First-principles data

formula	symmetry	case	method	result
VRu$_{4}$Si$_{3}$	P4/mmm	-	r²SCAN	density of states N(E) averaged over approximately E$_{F}$ ± 0.4 eV 0.377 states/eV per atom; spin polarization near the Fermi level 72.14 %; maximum atom-resolved spin moment 1.141 Bohr magnetons
Ca$_{8}$PtIn$_{2}$	C2/m	-	AM05	density of states N(E) averaged over approximately E$_{F}$ ± 0.4 eV 0.747 states/eV per atom
RuIr$_{3}$Co$_{3}$	P6$_{3}$/m	neutral $\mathrm{V_{Co}}$ center, 28 atoms per supercell	r²SCAN	density of states N(E) averaged over approximately E$_{F}$ ± 0.4 eV 1.086 states/eV per atom; spin polarization near the Fermi level 1.24 %; net μ$_{spin}$ per cell 26.81 Bohr magnetons; maximum atom-resolved spin moment 2.012 Bohr magnetons
V$_{3}$SiC	Pnma	neutral $\mathrm{Vac_{C}}$ center, 40 atoms per supercell	r²SCAN	density of states N(E) averaged over approximately E$_{F}$ ± 0.4 eV 0.608 states/eV per atom
HfCoAs	Pnma	-	HSE06	density of states N(E) averaged over approximately E$_{F}$ ± 0.4 eV 0.207 states/eV per atom
Ag$_{4}$CuAl$_{3}$	P2/m	neutral $\mathrm{V_{Al}}$ center (next to 8 Ag and 4 Al), 32 atoms per supercell	r²SCAN+D3(BJ)+SOC	density of states N(E) averaged over approximately E$_{F}$ ± 0.4 eV 0.264 states/eV per atom
Zr$_{5}$ScSn$_{2}$	I4/mmm	-	rMS-RPBEl	density of states N(E) averaged over approximately E$_{F}$ ± 0.4 eV 1.115 states/eV per atom; alloy formation enthalpy from the Pm$\bar{3}$m parent compounds Sc$_{3}$Sn and Zr$_{3}$Sn -2.250 meV atom⁻¹
Cu11In9	P2/m	Pb substituting for In (site 1 of 5), 1 in 18	HISS	density of states N(E) averaged over approximately E$_{F}$ ± 0.4 eV 0.206 states/eV per atom
CaAu2Si2	Fmmm	-	r²SCAN	density of states N(E) averaged over approximately E$_{F}$ ± 0.4 eV 0.265 states/eV per atom
Pt$_{6}$Cu$_{5}$As	Immm	neutral $\mathrm{V_{Pt}}$ center (next to 1 As, 7 Cu and 4 Pt), 36 atoms per supercell	PBEsol	density of states N(E) averaged over approximately E$_{F}$ ± 0.4 eV 0.493 states/eV per atom
TaMo$_{3}$Ge$_{4}$Si$_{4}$	Pm	$\mathrm{As_{Si}}$ center (next to 3 Ge, 3 Mo, 2 Si and 2 Ta), sublattice concentration 1/8	r²SCAN	density of states N(E) averaged over approximately E$_{F}$ ± 0.4 eV 0.162 states/eV per atom
Nb6CoRh	Pm-3	-	PBEsol	density of states N(E) averaged over approximately E$_{F}$ ± 0.4 eV 0.969 states/eV per atom; isotropic shear modulus μ (Hill approximation) 90.39 GPa; modulus of elasticity (Hill average) 237.6 GPa; single-crystal elastic constant C11 399.0 GPa; single-crystal elastic constant C12 120.3 GPa; single-crystal elastic constant C44 67.16 GPa
Cu$_{4}$CrSe$_{4}$	I$\bar{4}$2m	$\mathrm{In_{Cr}}$ center, sublattice concentration 1/4	PBEsol	density of states N(E) averaged over approximately E$_{F}$ ± 0.4 eV 0.397 states/eV per atom; spin polarization near the Fermi level 73.27 %; net μ$_{spin}$ per cell 5.04 Bohr magnetons; maximum atom-resolved spin moment 2.292 Bohr magnetons
VTaCSi	P$\bar{3}$m1	neutral $\mathrm{Vac_{Ta}}$ center, 32 atoms per supercell	r²SCAN+SOC	density of states N(E) averaged over approximately E$_{F}$ ± 0.4 eV 0.413 states/eV per atom
Au4GaSnSb2	I4/mmm	neutral Sb-on-Au antisite (next to 1 Ga, 4 Sb and 1 Sn), 32-atom cell	LDA	density of states N(E) averaged over approximately E$_{F}$ ± 0.4 eV 0.427 states/eV per atom
TiNb6Ga	Amm2	Mn substituting for Ti, 1 in 4	r²SCAN+rVV10	density of states N(E) averaged over approximately E$_{F}$ ± 0.4 eV 0.967 states/eV per atom